Computed values

According to DFT-r2SCAN, an O atom (bonded to 2 Ga and 2 Zn at 1.89 to 2.10 Å) in low-density a-InGaZnO₄ (ρ = 5.24 g/cm³) (pristine, quenched model 2) (remark: such values missed their lab check; a learned potential made the glass) has a ¹⁷O QCC (C_Q) of -3.02 MHz and a ηQ of 0.79.

At the DFT-r2SCAN level, an O atom (bonded to 4 In; 3.58 Å from the defect) at interstitial H (charge +1; as a hydroxyl; nearest metals In at 2.9 Å, In at 2.9 Å, In at 2.9 Å, In at 3.1 Å and In at 3.1 Å) in non-crystalline In₂O₃ (remark: such values missed their lab check; a learned potential made the glass) shows a ¹⁷O QCC (C_Q) of -1.98 MHz and a ηQ of 0.56.